1. tetragonal K2SnBr6 in P4/mnc, +2.4% biaxial strain in the (001) plane: MACE-MPA-0 (machine-learned potential) volume per atom 37.5 Å3/atom
2. Ga2PSb in R3m, P = 8 GPa: r²SCAN+D3(BJ) volume per atom 21.9 Å3/atom
3. CuPt-ordered GaAlAs2 in R3m: GFN1-xTB (tight binding) volume per atom 22.8 Å3/atom
4. LaMgGe in I41md: GGA-PBE volume per atom 26.1 Å3/atom